Calculations on Sb(N) in AlN (defect charge +2, total spin 1, approximate point group Cs) with DD-PBE0 on HSE06 geometries yield a total aluminum spin population of 0.36 electrons, a total nitrogen spin population of 0.77 electrons and a total antimony spin population of 0.87 electrons.

Calculations on the Ga(Al)–Hf(Al) complex in theta-Al₂O₃ (S = 1/2 center of charge 0 and roughly C1 symmetry, on one Al site coordinated by 4 O at 1.77 Å on average and another by 6 O at 1.93 Å on average) with HSE06 (remark: this charge is never the stable one) yield a total aluminum spin population of 0.11 electrons, a total gallium spin population of 0.17 electrons, a total hafnium spin population of 0.33 electrons and a total oxygen spin population of 0.40 electrons.